Computed values

Hf2SnS6 (C2/m, #12), isolated sheet, layer count 1 by DFT-PBEsol -> ionization energy 6.57 eV
monoclinic copper(II) fluoride by DFT-PBE -> density of states within about 0.2 eV of the Fermi energy 0.665 states/eV per atom